DFT results

| Compound | Space group | Theory | Remark | Energy ħω_pl of the lowest plasma resonance (highest-conductivity or mean polarisation) [eV] |
|---|---|---|---|---|
| PtTe6 | R-3 | r²SCAN+rVV10, for the best-conducting or the mean polarisation | above a zero of ε1 at 6.17 eV that is too damped to count | 17.74 |
| MgZnSc6Ti8N16 | Pmm2 | r²SCAN, for the best-conducting or the mean polarisation | above a zero of ε1 at 1.69 eV that is too damped to count | 12.84 |
| FGe2In2O6 | Fd-3m | r²SCAN+rVV10, for the best-conducting or the mean polarisation | - | 0.87 |
| LiPtTe2 | P-3m1 | r²SCAN+rVV10, for the best-conducting or the mean polarisation | above a zero of ε1 at 1.70 eV that is too damped to count | 18.32 |